DFT results

Compound; System; Functional; Remark; Relative energy (wurtzite phase = 0) [meV per formula unit]
zinc-blende-type GaN alloyed with Mg and Mo at cation fractions of 12.5% and 4.17%, respectively; 0 GPa, Ga40Mg6Mo2N48 quasirandom supercell, single configuration; r²SCAN+rVV10; not checked against measurements; 18.2